Within HSE06, the (100) surface of AgIn4 [I4/m] (3.4 Å film) is found to have an E_vac − EF of 4.00 eV.

Within r2SCAN+SOC, the (10-11) surface of BaSi2 [P6/mmm] (11.6 Å film) is found to have an E_vac − EF of 3.00 eV.

A (001) thin film of scandium monogermanide (ScGe) (≈10 Å thick, Sc → Y substitution at the outermost Sc sites) was studied in HSE06, where its E_vac − EF equals 2.64 eV.

N-site O in a sheet of HfNAt (1/8 substitution) was studied in HSE06 (remark: doubtful), where its E_vac − EF equals 3.04 eV.